DFT results

According to DFT-PBEsol, AsCsMg4N2 (space group P4/mmm) has an effective mass of electrons of 0.11 m₀. According to AK13, C9H5N (space group P-1) (at 1.5 GPa) (remark: doubtful) has an effective mass of electrons of 5.22 m₀. At the HSE06+D3 level, C20H16Br2 (space group P-1) (at 1.5 GPa) shows an effective mass of electrons of 1.46 m₀. At the DFT-PBEsol level, AlO8Ta2Y (space group P2) shows an effective mass of electrons of 1.99 m₀. According to DFT-r2SCAN, Cs2AgRhCl6 (space group Fm-3m) has an effective mass of electrons of 0.46 m₀. According to rev-vdW-DF2, CdClI (space group C2/m) has an effective mass of electrons of 0.27 m₀. At the TASK level, CO2-III (at 4 GPa) shows an effective mass of electrons of 1.41 m₀. At the DFT (LDA) level, AgGaMg2O3Se (space group Cm) shows an effective mass of electrons of 0.18 m₀. At the DFT-r2SCAN level, Ag2SbInTe4 (space group C2) (on the lattice of Ag2SbGaTe4) shows an effective mass of electrons of 0.30 m₀. At the DFT-PBEsol level, Ruddlesden-Popper Ba2O4Sn (+1% [110] uniaxial strain) shows an effective mass of electrons of 0.39 m₀. According to r2SCAN+rVV10+SOC, LiSc2BiO6 (space group R3) (-1.5% biaxial strain in the (0001) plane) has an effective mass of electrons of 0.77 m₀. According to DFT-r2SCAN, BeCd2SSe2 (space group Cm) has an effective mass of electrons of 0.17 m₀. At the r2SCAN-L level, Al4BaO7 (space group C2/c) shows an effective mass of electrons of 0.44 m₀. According to HLE16, RbK4AgAs2 (space group R-3m) has an effective mass of electrons of 0.28 m₀. According to DFT-r2SCAN, AsLiSSe (space group Cm) (biaxially strained by -0.5% in the (100) plane) (remark: doubtful) has an effective mass of electrons of 0.11 m₀. At the DFT-PBEsol level, AgCdPS4 (space group I-4) (at the lattice parameters of NaCdPS4) shows an effective mass of electrons of 0.22 m₀.